{"compound": "Sc2FeGaC", "space_group": "P4/mmm", "method": "DFT (r2SCAN)", "volume [Å³/atom]": 15}
{"compound": "Cs3SO4Cl", "space_group": "P-43m", "method": "DFT (PBEsol)", "remark": "doubtful", "hole mass (harmonic mean over directions) [m_e]": 4.746}
{"compound": "SrIn2CdCl6", "space_group": "R3", "method": "PET-OMAD-S (machine-learned potential)", "lowest optical phonon at the zone centre (negative if imaginary) [cm⁻¹]": 42.72}
{"compound": "Ta5VRhNi", "space_group": "P1", "system": "P1 ordered phase, 58% dissimilar pairs", "method": "DFT (r2SCAN)", "density of states within about 0.4 eV of the Fermi level [states/eV per atom]": 0.884, "energy relative to the Pmm2 order [meV/atom]": 3.316}
{"compound": "Ta4N5", "space_group": "I4/m", "system": "-4.5% uniaxial strain along [100], other dimensions held", "method": "DFT (r2SCAN)", "density of states within about 0.2 eV of the Fermi level [states/eV per atom]": 0.149, "uniaxial stress, positive in tension [GPa]": -32.95}
{"compound": "CaHfSe3", "space_group": "Amm2", "method": "DFT (r2SCAN)", "onset of strong absorption (10 per μm) [eV]": 1.804, "reflectance at 589 nm [%]": 34.19, "refractive index at 589 nm": 3.671, "extinction coefficient at 589 nm": 0.702, "refractive index at 193 nm": 2.059, "extinction coefficient at 193 nm": 1.529}
{"compound": "KTlO", "space_group": "C2/m", "system": "-0.8% axial strain in the [100] direction", "method": "DFT (r2SCAN)", "mean electron effective mass [m_e]": 0.41}
{"compound": "ScPdSb2", "space_group": "P4/nmm", "method": "SevenNet-l3i5 (machine-learned potential)", "formation energy [eV/atom]": -0.7}
{"compound": "wolframite-type ScTaO4", "space_group": "P2/c", "system": "+2.4% uniaxial strain along [010], other dimensions held", "method": "SCAN", "calculated band gap [eV]": 4.5}
{"compound": "RhNi3Cu4", "space_group": "I4/mmm", "system": "pressure: 5 GPa", "method": "DFT (PBEsol)", "density of states within about 0.2 eV of the Fermi level [states/eV per atom]": 1.442, "spin polarisation near the Fermi level [%]": -39.05, "largest spin moment on one atom [μB]": 0.405}
{"compound": "MnCo2PtNi4", "space_group": "P4/mmm", "method": "MACE-MPA-0 (machine-learned potential)", "remark": "without LO-TO splitting", "highest zone-center phonon frequency [cm-1]": 232}
{"compound": "GaAlBP3", "space_group": "Cm", "method": "DFT (r2SCAN)", "volume [Å³/atom]": 17}
{"compound": "MgZn2Cl6", "space_group": "C2/m", "system": "-0.75% equibiaxial strain in (001)", "method": "rVV10", "mean electron effective mass [m_e]": 0.40}
{"compound": "Ta4Pd", "space_group": "I4/m", "system": "pressure: 7.5 GPa", "method": "PET-OMat-S (machine-learned potential)", "volume [Å³/atom]": 17}
{"compound": "LiSc4Ir2", "space_group": "R-3m", "method": "DFT (PBEsol)", "bulk modulus [GPa]": 107}
{"compound": "CaV2O6", "space_group": "C2/m", "system": "-2.4% equibiaxial strain in (001)", "method": "DD-r2SCANH", "calculated smallest direct gap [eV]": 5.483}